{"compound": "alpha-cristobalite SiO₂ (101) surface carrying 4.9 × 10¹⁴ single silanols/cm²", "system": "band of the Hf-Cl stretch of Cl bonded to Hf (one mode per cell) at the reacting site after the step O-HfCl3* + H2 → O-HfHCl2* + HCl (earlier: HfCl4 binds at O-H and loses Cl as HCl), 1.6 nm² cell", "method": "PBEsol", "remark": "not checked against measurements; the product may have lower forms", "IIR per cell (E ⊥ surface) [km/mol]": 39}
{"compound": "Si(100)-(2×1) with coadsorbed NH₂ and H (one pair per dimer, all NH₂ along one edge of the dimer row)", "system": "band of the Si-N stretch of NH2 bonded to Si (2 modes per cell) at the reacting site after the step N-H* + SiMe3(NMe2) → N-SiMe3* + HNMe2, 1.2 nm² cell", "method": "r2SCAN+rVV10", "remark": "not checked against measurements; the product may have lower forms", "IIR per cell (E ⊥ surface) [km/mol]": 18}